compound  space group  system  theory  bulk modulus B [GPa]
LiTlBr2Cl2  P2_1/m, no. 11  superlattice, 2/2 stacking  PET-OMat-S+D3(BJ) (machine-learned potential)  18